DFT results

Crystal  Symmetry  Theory  Result  measured
AgGa2HO4  R-3m  r2SCAN+rVV10  crystallographic density Dx 6.40 g cm⁻³; energy relative to competing phases 21 meV per atom; crystal binding energy relative to isolated atoms 4.47 eV atom⁻¹  -
Cd3In  Pm-3m  DFT (r2SCAN)  crystallographic density Dx 8.23 g cm⁻³; energy relative to competing phases 27 meV per atom; N(EF) 0.31 per eV per atom  -
CdIn4LuNi  P4/mmm  DFT (r2SCAN)  crystallographic density Dx 8.93 g cm⁻³; energy relative to competing phases -7 meV per atom; crystal binding energy relative to isolated atoms 3.13 eV atom⁻¹; N(EF) 0.32 per eV per atom  -
CCaI3NS  P21/m  r2SCAN+rVV10  crystallographic density Dx 3.49 g cm⁻³; energy relative to competing phases 204 meV per atom; crystal binding energy relative to isolated atoms 3.76 eV atom⁻¹  -
HgO6TeZr  P312  DFT (r2SCAN)  crystallographic density Dx 7.00 g cm⁻³; energy relative to competing phases 67 meV per atom; crystal binding energy relative to isolated atoms 4.56 eV atom⁻¹  -
CuDyPbS3  Pnma  DFT (r2SCAN)  crystallographic density Dx 6.75 g cm⁻³; energy relative to competing phases -18 meV per atom  CuDyPbS3 (orthorhombic): density 6.84 g/cm³ (calculated from X-ray cell)
Ga2CrS4  C2/m  r2SCAN+rVV10  crystallographic density Dx 3.77 g cm⁻³; energy relative to competing phases 62 meV per atom; crystal binding energy relative to isolated atoms 4.00 eV atom⁻¹  Ga2CrS4 (spinel, Fd-3m): density 4.31 g/cm³ (X-ray density)
Li9NS3  Pm-3m  DFT (r2SCAN)  crystallographic density Dx 1.74 g cm⁻³; energy relative to competing phases 6 meV per atom; crystal binding energy relative to isolated atoms 3.32 eV atom⁻¹  -
GeNb2Ni3  P63/mmc  DFT-PBEsol  crystallographic density Dx 9.23 g cm⁻³; N(EF) 1.68 per eV per atom  -
AgLi2O4U  I4/mmm  r2SCAN+U  crystallographic density Dx 7.30 g cm⁻³  -
Br2Li4S3Ti  Imm2  r2SCAN+rVV10  crystallographic density Dx 3.11 g cm⁻³; energy relative to competing phases 34 meV per atom; crystal binding energy relative to isolated atoms 3.96 eV atom⁻¹  -
ordered LiBr0.75Cl0.25  R-3m  r2SCAN+rVV10  crystallographic density Dx 3.28 g cm⁻³; energy relative to competing phases 8 meV per atom; crystal binding energy relative to isolated atoms 3.36 eV atom⁻¹  -
Ba4InSn3  Pmm2  DFT (r2SCAN)  crystallographic density Dx 5.22 g cm⁻³; energy relative to competing phases 10 meV per atom; crystal binding energy relative to isolated atoms 3.33 eV atom⁻¹; N(EF) 0.41 per eV per atom  -
O3SnTl2  Pnma  r2SCAN+rVV10  crystallographic density Dx 9.38 g cm⁻³; energy relative to competing phases -29 meV per atom; crystal binding energy relative to isolated atoms 4.13 eV atom⁻¹  -
F6HgZn2  P-31m  DFT (r2SCAN)  crystallographic density Dx 6.25 g cm⁻³; energy relative to competing phases 22 meV per atom; crystal binding energy relative to isolated atoms 3.21 eV atom⁻¹  -
AsCsIr  P4/nmm  r2SCAN+rVV10  crystallographic density Dx 6.69 g cm⁻³; energy relative to competing phases 29 meV per atom; crystal binding energy relative to isolated atoms 4.27 eV atom⁻¹; N(EF) 0.54 per eV per atom  -
Pt2Sc5  C2/c  DFT (r2SCAN)  crystallographic density Dx 6.69 g cm⁻³; energy relative to competing phases 39 meV per atom; crystal binding energy relative to isolated atoms 5.36 eV atom⁻¹; N(EF) 1.33 per eV per atom  -
Cl4IrNbO2  C2/m  r2SCAN+rVV10  crystallographic density Dx 4.64 g cm⁻³; energy relative to competing phases 228 meV per atom; crystal binding energy relative to isolated atoms 4.59 eV atom⁻¹  -
BaMg2Cd2  P4/nmm  DFT (r2SCAN)  crystallographic density Dx 4.61 g cm⁻³; energy relative to competing phases 56 meV per atom; crystal binding energy relative to isolated atoms 1.71 eV atom⁻¹; N(EF) 0.74 per eV per atom  -
TeTh  Pm-3m  r2SCAN+rVV10  crystallographic density Dx 10.50 g cm⁻³; energy relative to competing phases -93 meV per atom; crystal binding energy relative to isolated atoms 5.71 eV atom⁻¹; N(EF) 0.422 per eV per atom  density 10.61 g/cm³ (CsCl type, X-ray density)
Al2F12InNa3  C2  DFT (r2SCAN)  crystallographic density Dx 3.05 g cm⁻³; crystal binding energy relative to isolated atoms 4.62 eV atom⁻¹  -
Bi4Cs3Pb2Rh6  I4/mmm  DFT (r2SCAN)  crystallographic density Dx 8.49 g cm⁻³; energy relative to competing phases 30 meV per atom; crystal binding energy relative to isolated atoms 3.56 eV atom⁻¹; N(EF) 0.30 per eV per atom  -
AlNaS2  I4/mcm  DFT-PBEsol  crystallographic density Dx 2.44 g cm⁻³  -
Heusler LuPd2Sn  -  DFT (r2SCAN)  crystallographic density Dx 11.36 g cm⁻³; energy relative to competing phases -42 meV per atom; crystal binding energy relative to isolated atoms 4.84 eV atom⁻¹; N(EF) 0.40 per eV per atom  -
NaUTeO6  C2/m  DFT (r2SCAN)  crystallographic density Dx 4.99 g cm⁻³; energy relative to competing phases 132 meV per atom; crystal binding energy relative to isolated atoms 5.03 eV atom⁻¹  -
PReSi  I4mm  DFT (r2SCAN)  crystallographic density Dx 10.23 g cm⁻³; crystal binding energy relative to isolated atoms 5.02 eV atom⁻¹; N(EF) 0.559 per eV per atom  -
AuLiTe  F-43m  r2SCAN+rVV10  crystallographic density Dx 8.10 g cm⁻³; energy relative to competing phases 135 meV per atom; crystal binding energy relative to isolated atoms 3.13 eV atom⁻¹; N(EF) 0.00 per eV per atom  -
Cs4Zr3Se14  C2/c  r2SCAN+rVV10  crystallographic density Dx 4.73 g cm⁻³; energy relative to competing phases -41 meV per atom; crystal binding energy relative to isolated atoms 4.04 eV atom⁻¹  -
BaPbPd  P213  r2SCAN+rVV10  crystallographic density Dx 7.94 g cm⁻³; energy relative to competing phases 55 meV per atom; crystal binding energy relative to isolated atoms 3.91 eV atom⁻¹; N(EF) 0.23 per eV per atom  -
AlAuSc  P-62c  DFT (r2SCAN)  crystallographic density Dx 8.09 g cm⁻³; energy relative to competing phases -94 meV per atom; crystal binding energy relative to isolated atoms 4.51 eV atom⁻¹; N(EF) 0.40 per eV per atom  -
BiLa3N  Pm-3m  DFT (r2SCAN)  crystallographic density Dx 7.93 g cm⁻³; energy relative to competing phases 55 meV per atom; crystal binding energy relative to isolated atoms 4.91 eV atom⁻¹; N(EF) 0.80 per eV per atom  -
Rb4NaBi2  R-3m  r2SCAN+rVV10  crystallographic density Dx 4.18 g cm⁻³; energy relative to competing phases 6 meV per atom; crystal binding energy relative to isolated atoms 1.85 eV atom⁻¹; N(EF) 0.06 per eV per atom  -